Relaxed structures from a DFT study of interstitial Ti at the 30° Shockley partial in Ge (Fd-3m)

They can include metastable forms and reference structures, such as a clean host or a free molecule. Learned potentials proposed many of the starting structures, and made any amorphous part.

The defect in the dipole's cell (Ge576Ti, net moment 2 μB), relaxed in r2SCAN:
577
Lattice="21.4749 -19.7064 0.976 20.3655 19.7064 -0.8394 0 0 16.0607" pbc="T T T"
Ge 12.513 9.417 -0.344
Ge 28.771 10.253 -0.276
Ge 17.224 6.147 -0.166
Ge 26.495 6.962 -0.189
Ge 26.472 9.412 -0.197
Ge 14.849 10.244 -0.226
Ge 14.874 12.72 -0.213
Ge 21.942 2.862 -0.056
Ge 17.279 3.689 -0.096
Ge 24.245 3.687 -0.082
Ge 24.189 6.141 -0.137
Ge 19.546 6.961 -0.135
Ge 19.525 9.42 -0.15
Ge 21.845 10.236 -0.144
Ge 21.853 12.694 -0.113
Ge 17.215 13.53 -0.131
Ge 24.168 13.514 -0.14
Ge 24.207 15.971 -0.071
Ge 17.282 15.994 -0.048
Ge 19.625 16.817 -0.017
Ge 19.745 -0.414 0.083
Ge 15.199 0.406 0.073
Ge 22.044 0.407 0.058
Ge 12.934 -0.428 0.157
Ge 12.967 -2.898 0.289
Ge 26.86 -2.856 0.275
Ge 29.323 -6.951 0.416
Ge 31.68 -3.622 0.417
Ge 10.745 -6.299 0.465
Ge 31.667 -6.112 0.516
Ge 10.738 -3.893 0.462
Ge 8.409 -7.022 0.588
Ge 6.142 -2.896 0.707
Ge 34.053 -2.79 0.837
Ge 6.205 -0.411 0.882
Ge 3.951 0.429 0.982
Ge 41.309 -0.418 1.122
Ge 39.033 0.439 1.186
Ge 4.234 2.888 1.204
Ge 6.602 3.687 1.28
Ge 34.285 -0.322 1.355
Ge 6.647 6.154 1.366
Ge 34.56 3.83 1.549
Ge 34.579 6.256 1.572
Ge 8.996 6.939 1.577
Ge 11.347 10.266 1.635
Ge 32.264 3.023 1.738
Ge 13.712 6.135 1.744
Ge 29.957 7.013 1.68
Ge 29.942 9.452 1.701
Ge 9.601 -0.652 1.797
Ge 11.436 2.809 1.754
Ge 13.755 3.67 1.833
Ge 27.668 6.152 1.805
Ge 16.039 6.963 1.823
Ge 16.027 9.429 1.796
Ge 25.314 10.227 1.821
Ge 25.313 12.677 1.847
Ge 18.459 2.864 1.935
Ge 25.416 2.869 1.927
Ge 20.771 3.683 1.941
Ge 27.712 3.696 1.859
Ge 20.713 6.139 1.882
Ge 23.026 6.957 1.872
Ge 23.003 9.411 1.859
Ge 18.356 10.243 1.852
Ge 18.372 12.706 1.88
Ge 20.7 13.521 1.903
Ge 30.107 -0.386 2.014
Ge 25.544 0.415 2.022
Ge 20.755 15.98 1.982
Ge 23.078 16.809 1.962
Ge 16.286 -0.417 2.134
Ge 23.246 -0.415 2.058
Ge 11.75 0.384 2.138
Ge 18.586 0.411 2.089
Ge 18.78 -16.796 2.209
Ge 21.101 -15.975 2.181
Ge 21.057 -3.686 2.205
Ge 16.416 -2.873 2.224
Ge 23.366 -2.869 2.207
Ge 21.144 -13.516 2.253
Ge 16.53 -12.667 2.32
Ge 23.469 -12.703 2.266
Ge 16.525 -10.221 2.341
Ge 23.48 -10.242 2.294
Ge 18.837 -9.408 2.296
Ge 25.809 -9.432 2.339
Ge 18.809 -6.957 2.281
Ge 25.795 -6.968 2.315
Ge 21.121 -6.141 2.266
Ge 14.124 -3.707 2.293
Ge 28.091 -3.681 2.298
Ge 14.169 -6.161 2.35
Ge 28.123 -6.146 2.394
Ge 9.581 -3.008 2.437
Ge 30.416 -2.816 2.354
Ge 32.249 0.666 2.372
Ge 30.491 -10.28 2.503
Ge 11.893 -9.454 2.465
Ge 11.878 -7.016 2.485
Ge 32.845 -6.954 2.565
Ge 7.255 -6.218 2.616
Ge 7.277 -3.779 2.659
Ge 35.188 -6.145 2.758
Ge 35.258 -3.67 2.849
Ge 7.579 0.375 2.805
Ge 37.626 -2.877 2.951
Ge 2.838 -0.425 2.984
Ge 0.558 0.423 3.048
Ge 37.904 -0.419 3.179
Ge 35.648 0.42 3.306
Ge 7.801 2.823 3.269
Ge 35.704 2.907 3.476
Ge 10.175 6.079 3.62
Ge 33.423 7.04 3.595
Ge 10.171 3.583 3.686
Ge 31.099 3.897 3.71
Ge 31.091 6.303 3.704
Ge 12.511 6.936 3.723
Ge 12.516 9.42 3.671
Ge 28.788 10.237 3.741
Ge 17.219 6.139 3.847
Ge 26.507 6.966 3.823
Ge 26.478 9.417 3.818
Ge 14.849 10.248 3.79
Ge 14.871 12.724 3.81
Ge 14.951 2.853 3.884
Ge 28.872 2.893 3.865
Ge 17.273 3.679 3.921
Ge 24.253 3.687 3.933
Ge 24.2 6.142 3.878
Ge 19.54 6.959 3.88
Ge 19.524 9.419 3.862
Ge 21.845 10.236 3.87
Ge 21.858 12.695 3.898
Ge 17.213 13.524 3.894
Ge 24.178 13.515 3.872
Ge 24.227 15.973 3.938
Ge 28.908 0.422 3.993
Ge 21.95 2.865 3.959
Ge 17.276 15.985 3.985
Ge 19.612 16.813 4.007
Ge 19.792 -0.41 4.087
Ge 26.642 -0.412 4.074
Ge 15.075 0.402 4.123
Ge 22.09 0.412 4.064
Ge 22.228 -16.812 4.179
Ge 17.642 -15.965 4.238
Ge 24.565 -15.985 4.198
Ge 17.586 -3.69 4.231
Ge 24.555 -3.695 4.229
Ge 19.886 -2.865 4.2
Ge 12.767 -0.455 4.236
Ge 17.673 -13.509 4.304
Ge 24.621 -13.524 4.276
Ge 19.989 -12.694 4.27
Ge 26.96 -12.716 4.34
Ge 19.992 -10.236 4.298
Ge 22.312 -9.423 4.298
Ge 15.341 -6.963 4.347
Ge 22.288 -6.965 4.281
Ge 24.61 -6.153 4.305
Ge 17.646 -6.142 4.289
Ge 12.968 -2.902 4.312
Ge 26.871 -2.862 4.262
Ge 13.062 -10.242 4.449
Ge 26.984 -10.246 4.36
Ge 15.364 -9.411 4.358
Ge 29.331 -6.951 4.427
Ge 31.686 -3.603 4.436
Ge 29.323 -9.434 4.481
Ge 10.697 -6.17 4.491
Ge 31.669 -6.095 4.526
Ge 10.681 -3.708 4.496
Ge 8.405 -7.022 4.606
Ge 6.186 -2.926 4.712
Ge 6.404 -0.46 4.827
Ge 34.07 -2.842 4.85
Ge 4.104 0.408 4.946
Ge 32.312 0.646 4.939
Ge 41.235 -0.421 5.177
Ge 4.258 2.877 5.208
Ge 34.449 -0.415 5.275
Ge 38.951 0.424 5.252
Ge 6.617 3.677 5.276
Ge 6.657 6.147 5.371
Ge 34.587 3.786 5.504
Ge 32.292 2.996 5.615
Ge 34.592 6.224 5.565
Ge 9.002 6.935 5.586
Ge 11.343 10.266 5.647
Ge 29.941 9.457 5.748
Ge 11.404 2.791 5.782
Ge 13.701 6.12 5.762
Ge 27.661 6.16 5.831
Ge 16.033 6.948 5.836
Ge 29.952 7.02 5.752
Ge 16.028 9.413 5.804
Ge 25.312 10.224 5.837
Ge 30.263 -0.366 5.918
Ge 18.464 2.867 5.949
Ge 25.414 2.869 5.95
Ge 13.737 3.65 5.853
Ge 27.706 3.706 5.87
Ge 20.715 6.141 5.894
Ge 23.028 6.957 5.884
Ge 23.001 9.41 5.874
Ge 18.357 10.233 5.867
Ge 18.378 12.695 5.894
Ge 25.307 12.673 5.868
Ge 20.706 13.517 5.915
Ge 20.774 3.685 5.955
Ge 20.767 15.976 5.989
Ge 23.091 16.809 5.968
Ge 16.325 -0.418 6.101
Ge 23.225 -0.416 6.104
Ge 18.615 0.413 6.073
Ge 25.516 0.414 6.08
Ge 18.758 -16.809 6.228
Ge 21.083 -15.98 6.201
Ge 21.055 -3.689 6.216
Ge 16.421 -2.873 6.231
Ge 23.364 -2.871 6.213
Ge 21.134 -13.521 6.271
Ge 16.531 -12.675 6.326
Ge 23.46 -12.701 6.283
Ge 23.478 -10.24 6.309
Ge 18.835 -9.413 6.311
Ge 18.806 -6.96 6.299
Ge 25.8 -6.962 6.327
Ge 21.117 -6.144 6.281
Ge 14.13 -3.71 6.316
Ge 28.091 -3.665 6.302
Ge 11.575 0.358 6.26
Ge 16.524 -10.226 6.353
Ge 25.808 -9.428 6.355
Ge 14.175 -6.162 6.36
Ge 28.131 -6.136 6.4
Ge 30.422 -2.805 6.358
Ge 30.492 -10.285 6.517
Ge 11.892 -9.452 6.459
Ge 11.882 -7.018 6.453
Ge 32.833 -6.954 6.578
Ge 7.246 -6.224 6.638
Ge 9.547 -2.998 6.587
Ge 7.253 -3.787 6.708
Ge 35.178 -6.161 6.79
Ge 35.227 -3.69 6.866
Ge 2.903 -0.424 6.938
Ge 7.391 0.411 6.93
Ge 37.588 -2.882 6.975
Ge 0.618 0.419 7.014
Ge 37.753 -0.414 7.242
Ge 9.529 -0.646 7.262
Ge 7.764 2.844 7.303
Ge 35.455 0.452 7.377
Ge 35.659 2.919 7.497
Ge 10.165 6.078 7.639
Ge 33.434 7.016 7.598
Ge 10.153 3.586 7.708
Ge 31.16 3.698 7.708
Ge 31.142 6.163 7.71
Ge 12.504 6.931 7.738
Ge 12.512 9.412 7.682
Ge 26.494 6.964 7.843
Ge 26.471 9.413 7.835
Ge 14.854 10.218 7.8
Ge 28.77 10.253 7.759
Ge 14.882 12.682 7.811
Ge 29.073 0.448 7.945
Ge 14.966 2.854 7.896
Ge 28.87 2.895 7.874
Ge 17.279 3.689 7.935
Ge 24.247 3.688 7.95
Ge 17.224 6.148 7.863
Ge 24.189 6.141 7.895
Ge 19.545 6.962 7.895
Ge 19.525 9.42 7.881
Ge 21.845 10.236 7.887
Ge 21.852 12.694 7.917
Ge 17.217 13.514 7.903
Ge 24.168 13.513 7.891
Ge 21.944 2.863 7.976
Ge 17.286 15.976 7.983
Ge 24.206 15.97 7.96
Ge 19.625 16.81 8.012
Ge 19.749 -0.413 8.116
Ge 26.765 -0.412 8.056
Ge 15.199 0.407 8.104
Ge 22.05 0.408 8.092
Ge 22.237 -16.816 8.184
Ge 24.574 -15.991 8.2
Ge 17.58 -3.69 8.247
Ge 24.545 -3.692 8.236
Ge 19.882 -2.868 8.213
Ge 12.934 -0.427 8.187
Ge 17.617 -15.978 8.257
Ge 17.66 -13.519 8.32
Ge 24.624 -13.53 8.282
Ge 19.978 -12.701 8.287
Ge 26.964 -12.727 8.348
Ge 19.989 -10.242 8.313
Ge 22.308 -9.426 8.313
Ge 22.289 -6.967 8.293
Ge 24.61 -6.152 8.315
Ge 17.636 -6.145 8.305
Ge 12.967 -2.897 8.32
Ge 26.861 -2.868 8.262
Ge 26.981 -10.256 8.372
Ge 15.359 -9.423 8.373
Ge 15.33 -6.973 8.364
Ge 29.319 -6.958 8.439
Ge 13.049 -10.242 8.459
Ge 29.318 -9.442 8.494
Ge 10.743 -6.296 8.498
Ge 31.653 -6.101 8.543
Ge 10.738 -3.891 8.495
Ge 31.64 -3.605 8.454
Ge 8.409 -7.022 8.621
Ge 6.142 -2.896 8.738
Ge 34.014 -2.841 8.856
Ge 6.204 -0.411 8.912
Ge 3.948 0.427 9.011
Ge 41.299 -0.425 9.147
Ge 39.016 0.422 9.206
Ge 4.232 2.884 9.234
Ge 6.6 3.683 9.31
Ge 34.287 -0.411 9.399
Ge 6.643 6.148 9.396
Ge 34.571 3.765 9.554
Ge 34.586 6.207 9.587
Ge 8.993 6.931 9.605
Ge 29.962 7.007 9.715
Ge 29.945 9.448 9.735
Ge 11.34 10.252 9.66
Ge 9.6 -0.651 9.828
Ge 11.435 2.809 9.784
Ge 32.268 2.987 9.765
Ge 13.712 6.134 9.774
Ge 27.669 6.157 9.838
Ge 16.028 9.423 9.831
Ge 13.755 3.669 9.862
Ge 27.715 3.704 9.891
Ge 20.713 6.139 9.912
Ge 16.039 6.959 9.856
Ge 23.026 6.957 9.903
Ge 23.002 9.411 9.891
Ge 18.356 10.24 9.885
Ge 25.313 10.227 9.853
Ge 18.372 12.703 9.918
Ge 25.313 12.677 9.878
Ge 20.7 13.52 9.936
Ge 30.103 -0.404 10.036
Ge 25.565 0.414 10.05
Ge 18.459 2.865 9.966
Ge 25.422 2.869 9.958
Ge 20.771 3.683 9.972
Ge 20.752 15.979 10.014
Ge 23.075 16.808 9.992
Ge 23.26 -0.415 10.09
Ge 18.586 0.411 10.119
Ge 18.768 -16.812 10.231
Ge 21.089 -15.984 10.207
Ge 21.056 -3.688 10.23
Ge 23.365 -2.87 10.225
Ge 16.287 -0.417 10.164
Ge 11.749 0.384 10.168
Ge 21.135 -13.526 10.281
Ge 16.525 -12.682 10.346
Ge 23.46 -12.712 10.294
Ge 23.471 -10.251 10.322
Ge 18.833 -9.416 10.324
Ge 18.808 -6.962 10.309
Ge 25.781 -6.98 10.34
Ge 21.12 -6.145 10.293
Ge 14.126 -3.707 10.324
Ge 28.039 -3.7 10.303
Ge 16.418 -2.873 10.254
Ge 16.522 -10.233 10.368
Ge 25.799 -9.443 10.367
Ge 14.17 -6.16 10.381
Ge 28.107 -6.164 10.415
Ge 30.34 -2.842 10.369
Ge 32.264 0.616 10.373
Ge 30.484 -10.293 10.532
Ge 11.894 -9.455 10.495
Ge 11.879 -7.016 10.516
Ge 9.58 -3.006 10.469
Ge 32.823 -6.971 10.589
Ge 7.254 -6.217 10.647
Ge 7.277 -3.778 10.69
Ge 35.187 -6.22 10.785
Ge 35.283 -3.765 10.762
Ge 7.577 0.375 10.835
Ge 37.628 -2.893 10.984
Ge 2.832 -0.426 11.013
Ge 0.548 0.417 11.076
Ge 37.913 -0.432 11.216
Ge 35.653 0.392 11.334
Ge 7.8 2.823 11.3
Ge 35.708 2.886 11.513
Ge 33.433 7.021 11.61
Ge 10.171 3.581 11.717
Ge 31.118 3.871 11.745
Ge 10.173 6.077 11.651
Ge 31.103 6.283 11.734
Ge 12.512 9.416 11.7
Ge 12.509 6.933 11.754
Ge 26.478 9.418 11.849
Ge 14.848 10.239 11.827
Ge 28.788 10.237 11.77
Ge 14.95 2.854 11.915
Ge 28.881 2.898 11.897
Ge 17.217 6.141 11.882
Ge 24.2 6.141 11.908
Ge 19.54 6.958 11.911
Ge 26.506 6.967 11.855
Ge 19.524 9.418 11.895
Ge 21.844 10.237 11.901
Ge 14.872 12.714 11.854
Ge 21.858 12.696 11.93
Ge 17.211 13.525 11.931
Ge 24.177 13.515 11.903
Ge 28.94 0.428 12.017
Ge 21.951 2.865 11.988
Ge 17.272 3.68 11.953
Ge 24.254 3.685 11.962
Ge 17.267 15.988 12.03
Ge 24.226 15.974 11.969
Ge 19.607 16.814 12.04
Ge 19.794 -0.411 12.115
Ge 26.662 -0.408 12.114
Ge 22.092 0.411 12.091
Ge 22.218 -16.818 12.207
Ge 24.556 -15.994 12.226
Ge 19.89 -2.866 12.228
Ge 15.074 0.403 12.153
Ge 17.64 -15.973 12.265
Ge 17.671 -13.515 12.333
Ge 24.61 -13.536 12.304
Ge 19.987 -12.698 12.3
Ge 19.989 -10.24 12.328
Ge 22.309 -9.427 12.327
Ge 22.284 -6.968 12.311
Ge 24.605 -6.157 12.333
Ge 17.647 -6.145 12.318
Ge 17.589 -3.692 12.261
Ge 24.532 -3.699 12.256
Ge 12.969 -2.901 12.342
Ge 26.839 -2.862 12.268
Ge 12.767 -0.454 12.266
Ge 26.947 -12.734 12.369
Ge 26.963 -10.271 12.388
Ge 15.366 -9.415 12.385
Ge 15.342 -6.966 12.375
Ge 29.289 -7.003 12.449
Ge 31.595 -3.729 12.362
Ge 13.067 -10.256 12.469
Ge 29.297 -9.474 12.511
Ge 10.697 -6.17 12.52
Ge 10.681 -3.707 12.526
Ge 8.405 -7.021 12.636
Ge 31.614 -6.181 12.565
Ge 34.056 -2.989 12.692
Ge 6.184 -2.925 12.742
Ge 6.401 -0.459 12.857
Ge 32.374 0.625 12.937
Ge 4.1 0.407 12.975
Ge 41.234 -0.421 13.214
Ge 4.255 2.875 13.237
Ge 38.954 0.432 13.291
Ge 6.615 3.675 13.306
Ge 34.595 -0.331 13.427
Ge 6.653 6.144 13.401
Ge 34.597 3.784 13.545
Ge 34.591 6.223 13.592
Ge 8.999 6.931 13.619
Ge 32.302 2.975 13.668
Ge 11.341 10.255 13.68
Ge 11.403 2.793 13.814
Ge 13.7 6.123 13.795
Ge 29.956 7.015 13.775
Ge 16.026 9.418 13.845
Ge 29.943 9.453 13.773
Ge 13.736 3.652 13.884
Ge 27.708 3.702 13.9
Ge 20.715 6.14 13.924
Ge 27.664 6.156 13.86
Ge 16.032 6.952 13.872
Ge 23.028 6.956 13.913
Ge 23.001 9.41 13.904
Ge 18.357 10.234 13.899
Ge 25.312 10.224 13.867
Ge 18.379 12.696 13.929
Ge 25.307 12.674 13.899
Ge 20.706 13.52 13.946
Ge 30.273 -0.382 13.967
Ge 18.463 2.866 13.979
Ge 25.414 2.869 13.98
Ge 20.774 3.684 13.983
Ge 20.765 15.979 14.022
Ge 23.09 16.81 13.999
Ge 16.324 -0.419 14.129
Ge 23.223 -0.417 14.132
Ge 18.614 0.412 14.101
Ge 25.514 0.414 14.109
Ge 21.086 -15.976 14.232
Ge 21.056 -3.689 14.25
Ge 18.761 -16.799 14.259
Ge 21.135 -13.517 14.302
Ge 23.46 -12.701 14.313
Ge 23.475 -10.24 14.34
Ge 18.836 -9.412 14.342
Ge 18.806 -6.959 14.329
Ge 21.119 -6.144 14.313
Ge 14.132 -3.711 14.345
Ge 27.987 -3.688 14.333
Ge 16.423 -2.874 14.261
Ge 23.364 -2.871 14.251
Ge 30.321 -2.919 14.309
Ge 11.575 0.359 14.291
Ge 16.533 -12.673 14.355
Ge 16.525 -10.225 14.382
Ge 25.805 -9.434 14.385
Ge 25.788 -6.968 14.361
Ge 14.176 -6.164 14.388
Ge 28.124 -6.159 14.43
Ti 32.725 -1.842 14.36
Ge 30.486 -10.292 14.548
Ge 11.895 -9.459 14.481
Ge 11.884 -7.023 14.478
Ge 32.828 -6.969 14.609
Ge 9.547 -2.997 14.616
Ge 7.246 -6.223 14.667
Ge 7.253 -3.786 14.738
Ge 35.163 -6.143 14.816
Ge 35.229 -3.663 14.867
Ge 37.578 -2.845 15.013
Ge 2.905 -0.423 14.971
Ge 0.623 0.423 15.047
Ge 7.391 0.412 14.96
Ge 9.529 -0.646 15.291
Ge 37.754 -0.374 15.292
Ge 7.764 2.845 15.334
Ge 35.51 0.635 15.476
Ge 35.703 3.056 15.578
Ge 33.433 7.022 15.625
Ge 10.153 3.588 15.741
Ge 31.153 3.702 15.743
Ge 10.166 6.08 15.672
Ge 31.141 6.168 15.736
Ge 12.504 6.935 15.772
Ge 14.965 2.854 15.926
Ge 28.87 2.882 15.901
Ge 29.064 0.429 15.99
Ge 26.75 -0.407 16.093
Ge 22.239 -16.812 16.215
Ge 24.576 -15.988 16.231
Ge 19.882 -2.868 16.247
Ge 17.662 -15.922 16.295
Ge 24.626 -13.527 16.313
Ge 19.997 -12.676 16.32
Ge 20 -10.224 16.345
Ge 22.317 -9.414 16.346
Ge 22.293 -6.958 16.327
Ge 17.636 -6.145 16.336
Ge 17.58 -3.69 16.279
Ge 24.545 -3.689 16.28
Ge 17.683 -13.477 16.353
Ge 26.965 -12.725 16.379
Ge 26.983 -10.253 16.403
Ge 15.359 -9.422 16.402
Ge 15.33 -6.972 16.394
Ge 24.614 -6.147 16.353
Ge 13.048 -10.238 16.486
Ge 29.321 -9.437 16.525
